First-principles data

GGA-PBEsol run on Ti₂ZrSr₃O₉ (space group P4/mmm) finished: hole mass (harmonic mean over directions) = 1.401 m_e
GGA-PBE run on Ca2CoSi2O7 (space group P-421m), spins alternating (100) planes finished: net moment = 0.00 μB/atom
GGA-PBE run on SnGeSi₂O₈ (space group P1), uniaxial strain ε = -0.8% along [001] finished: energy relative to the unstrained cell = 0.405 meV/atom, uniaxial stress, positive in tension = -0.716 GPa
r2SCAN+rVV10 run on GaAlAsP (space group Pmm2), +2.4% biaxial strain parallel to (010) finished: mean electron mass = 0.34 m_e
GGA-PBE run on ZnMgSe₂ (space group P4̄m2), +1% biaxial strain parallel to (100) (remark: without LO-TO splitting) finished: top optical phonon = 290 cm-1
GGA-PBEsol run on AlIn₄PAs₄ (space group Cm), -3% biaxial strain parallel to (010) finished: energy relative to the unstrained cell = 17.76 meV/atom, mean in-plane stress, positive in tension = -3.595 GPa
PBE+D3(BJ) run on AuO₂ (space group Cmcm) finished: longest distance from O to its first shell of neighbours = 1.988 Å
PBE+D2 run on Mo₂S₃Se (space group P3m1) finished: hole mass (harmonic mean over directions) = 0.778 m_e
rev-vdW-DF2 run on Cr₂OSeBr₂ (space group Pmm2), in the Cr₂OSBr₂ lattice finished: theoretical band gap = 0.15 eV
GGA-PBEsol run on Ga₂In₄P₃Sb₂As (space group Cm) finished: volume = 26.7 Å³/atom
HSE06@PBE run on YHfNO2 (space group Pmma) finished: theoretical smallest direct gap = 2.364 eV
r²SCAN run on La3Tl (space group Pm-3m), +2.4% biaxial strain in the (001) plane finished: density = 7.763 g/cm³, mean distance to the nearest neighbour = 3.580 Å, shortest distance from Tl to its first shell of neighbours = 3.580 Å, longest distance from Tl to its first shell of neighbours = 3.670 Å, strain normal to the (001) plane = -2.713 %